Computed values

CaEuGeAs2 (Cm)
functional: MACE-MPA-0 (machine-learned potential)
bulk modulus B0: 46 GPa

In2GaAl2P3Sb2 (C2)
functional: SevenNet-0+D3(BJ) (machine-learned potential)
bulk modulus B0: 61 GPa